Calculated properties

Compound  Symmetry  System  Functional  Remark  Electron affinity [eV]
Ba1 Nb1 O6 Rh1(11-20)  P312, trigonal  7.9-Å-thick slab  DFT-r2SCAN  -  5.61
LaCoN3  P-1  (100) surface, 16.2 Å film  mTASK  -  1.43
PtSSe  C2/m  sheet, 2 layers  DFT-r2SCAN  -  4.65
Cs1 La1 S1 Te1(11-20)  R3m, rhombohedral  6.7-Å-thick slab  HISS  -  2.03
Pb2 Se1 Sn1 Te2(11-20)  P3m1, trigonal  8.9-Å-thick slab  MS0  -  3.72
S7 Se1 Ta2 W2  Cm, monoclinic  2D slab, 1-layer  r2SCAN+D3(BJ)  doubtful  5.71
wurtzite-derived ZnTiN2(010)  -  6.5-Å-thick slab  DFT-r2SCAN  -  2.50
W2S3Te  Cm  sheet, 2 layers  r2SCAN-L  doubtful  5.14
Cr1 Na3 O4(100)  I-42m, tetragonal  5.0-Å-thick slab  DFT-r2SCAN  -  2.07
ordered HfS1.6Se0.4  C2/m, monoclinic  2D slab, 2 layers thick  mTASK  -  4.52
In1 Sb1 Se5 Sn2  Cmc2_1, orthorhombic  2D slab, 2 layers thick  HSE12s  -  3.68
InSbS  Cm  sheet, 1 layer  DFT-r2SCAN  doubtful  5.22
F4 Ni1 Sr1(010)  Cmc2_1, orthorhombic  14.3-Å-thick slab  HISS  not the ground state  1.60
Cl3 F1 Rb2 V1(100)  Immm, orthorhombic  4.2-Å-thick slab  r2SCAN+D3(BJ)-ATM  not the ground state  1.46
In1 S2 Sc1(11-20)  P6_3/mmc, hexagonal  3.7-Å-thick slab  AM05  -  3.32
LaFeF6  Fm-3m  (001) surface, 4.3 Å film  DFT-HSE06  -  3.94
BaCuBSe3  C2/m  (001) surface, 14.1 Å film  r2SCAN+D4+SOC  -  3.23
Ga4 N1 P3(11-20)  P3m1, trigonal  9.2-Å-thick slab  DFT-PBEsol  -  4.28
Ga4 In2 Se1 Te5  -  neutral Te vacancy (V_Te) (site 5 of 5) in a sheet, supercell of 36 atoms  DFT-r2SCAN  doubtful  3.75
As3 Ga4 In2 Sb3(10-10)  P31m, trigonal  19.1-Å-thick slab  DFT-HSE06  -  3.99
KGdS2  R-3m  (11-20) surface, 4.0 Å film  DFT-r2SCAN  -  2.06
Bi1 Si1 Te3  -  neutral antisite Si on the Bi sublattice (Si_Bi) in a sheet, supercell of 30 atoms  DFT-HSE06  -  4.94
C1 Mg1 N2(10-10)  R-3m, rhombohedral  5.6-Å-thick slab  r2SCAN+rVV10  doubtful: the cells may differ in a second way, such as a distortion that only some of them made, so their differences needn't come from the stated change  3.76
ordered Mg0.5Cd0.5Te(110)  Pmc2_1, orthorhombic  4.0-Å-thick slab  HSE12s  -  2.96
SrMnZrN3  -  (110) film, about 9 Å thick (on the ordered crystal's own axes), with Pb for the outermost Sr  DFT-HSE06  doubtful  2.50
Be3 O4 Zn1(100)  I-42m, tetragonal  4.0-Å-thick slab  HISS  doubtful: the cells may differ in a second way, such as a distortion that only some of them made, so their differences needn't come from the stated change  5.08
Mg1 N2 Zr1(101)  I4_1/amd, tetragonal  12.0-Å-thick slab  HISS  -  2.40
C4 Si1 Ti1 W2(11-20)  P3m1, trigonal  8.0-Å-thick slab  DFT-PBEsol  -  4.47
C1 F1 La1 N2(110)  P2_1/m, monoclinic  12.6-Å-thick slab  rev-vdW-DF2  -  2.56
Br3 Cs1 In1(010)  P-1, triclinic  7.5-Å-thick slab  DFT-PBEsol  -  2.88
I2 S2 Ti1  -  Sb replacing S (Sb_S) (site 1 of 2) in a sheet, 1 of 12 replaced  DFT-r2SCAN  doubtful  4.97
beta-Ca3N2(10-10)  -  5.3-Å-thick slab  TASK  -  0.79